Calculated properties

In4ClI3 (space group Cmmm), I(Cl)^0 center, 32-atom simulation cell | r²SCAN (remark: doubtful: the cell's symmetry or starting geometry may have kept it from a lower structure) | average displacement of first-nearest-neighbor atoms away from the defect site 0.207 Å | largest displacement of a host atom 0.283 Å
Cs2AgAuBr2Cl4 (space group Fmmm) | optB88-vdW | energy relative to the composition-weighted average of Cs2AgAuCl6 and Cs2AgAuBr6 in their I4/mmm forms 4.642 meV atom⁻¹
Au3Pd4Ta2(001) (space group C2/m), 16.3 Å thick film | HSEsol (remark: doubtful: it includes the strain energy of another functional's geometry) | γ_surf 1.95 J m⁻²
Sn2Ag2Ba (space group Fmmm) | optB88-vdW | density of electronic states g(E) within roughly 0.4 eV on either side of the Fermi level 0.409 states/eV per atom
Cu4MnSc5(110) (space group P4/mmm), 6.7 Å thick film | HSE06 (remark: doubtful: it includes the strain energy of another functional's geometry) | γ_surf 1.36 J m⁻²
Al3Pd7(110) (space group C2/m), 15.4 Å thick film | PBEsol | work function Φ 4.73 eV
ScPd2Pb (space group Fm-3m), Bi substituting for Pb, 25% Bi | HSE06 | density of electronic states g(E) within roughly 0.4 eV on either side of the Fermi level 0.329 states/eV per atom
SrCuO2 (space group Cmcm), N substituting for O (3-fold site), 1 in 16 | PBEsol | density of electronic states g(E) within roughly 0.4 eV on either side of the Fermi level 0.223 states/eV per atom
GaCu2La2(101) (space group P4/mbm), 7.0 Å thick film | N12 | work function Φ 2.54 eV
InGa2As2Sb (space group Imm2), (100) surface, 4.2 Å film | HSE06 | calculated minimum vertical band gap 1.993 eV
Ni3Co2 (space group I4/mmm) | EAM (force field) | modulus of rigidity (Hill average) 90.75 GPa | VRH Young's modulus 234.5 GPa | c11 286.6 GPa | c12 111.1 GPa | c13 142.2 GPa | c33 342.4 GPa [lab value: Co0.4Ni0.6 (alloy, Fm-3m): Young's modulus = 199.07 GPa (film, electrodeposited)]
Al2In4PAs5 (space group P1) | PBEsol | V/N 25.8 Å^3/atom
rock-salt YP, S(P) center, 1-in-16 replacement | HSE06 (remark: doubtful: it includes the strain energy of another functional's geometry) | ΔE_sub -1.57 eV
AlGa4InP6 (space group Pmm2), Sn(Ga) center (site 2 of 4), 1-in-8 replacement | AM05 (remark: doubtful: it includes the strain energy of another functional's geometry) | ΔE_sub 1.73 eV
HfFe2PbO6 (space group Amm2), H(O) center (next to 1 Fe and 1 Hf), 16.7% H doping | PBEsol+U (remark: not the ground state) | net spin magnetisation per cell 9 Bohr magnetons | max. atomic spin moment ms 4.222 Bohr magnetons
TiAl2MgO6 (space group R3), P(O) center (site 1 of 2), 1-in-24 replacement | HSE06 | lattice constant a 4.972 Å | unit-cell edge length c 13.55 Å | average of the 4 shortest interatomic distances from the doping site 2.295 Å | relative variation of the volume per atom 5.098 %